Simulation summary

- Cl6 Cs2 Li1 Sb1 (space group Fm-3m): AFQMC on cohesion (with the RPA's size correction) E_coh (AFQMC) 3.22 eV per atom, correlation fraction of the cohesive energy (E_coh^corr/E_coh) 36 %
- LiAlSi (space group F-43m): AFQMC on cohesion (with the RPA's size correction) E_coh (AFQMC) 3.57 eV per atom, correlation fraction of the cohesive energy (E_coh^corr/E_coh) 40 %
- Mg2 N2 Sr1 (space group P-3m1): AFQMC on cohesion (with the RPA's size correction) E_coh (AFQMC) 3.77 eV per atom, correlation fraction of the cohesive energy (E_coh^corr/E_coh) 48 %
- AlSiO3 (space group P-31m): AFQMC on cohesion (with the RPA's size correction) E_coh (AFQMC) 6.31 eV per atom, correlation fraction of the cohesive energy (E_coh^corr/E_coh) 30 %
- Ca2BiGaO6 (space group R3): AFQMC on cohesion (with the RPA's size correction) E_coh (AFQMC) 4.73 eV per atom, correlation fraction of the cohesive energy (E_coh^corr/E_coh) 45 %
- anti-K2NiF4-type Ca4Sb2O: AFQMC on cohesion (with the RPA's size correction) E_coh (AFQMC) 4.04 eV per atom, correlation fraction of the cohesive energy (E_coh^corr/E_coh) 37.3 %
- Li2PbSiO4 (space group I-42m): AFQMC on cohesion (with the RPA's size correction) E_coh (AFQMC) 5.15 eV per atom, correlation fraction of the cohesive energy (E_coh^corr/E_coh) 37 %
- Ag1 Al3 As2 Te2 (space group P-4m2): AFQMC on cohesion (with the RPA's size correction) E_coh (AFQMC) 3.548 eV per atom, correlation fraction of the cohesive energy (E_coh^corr/E_coh) 43 %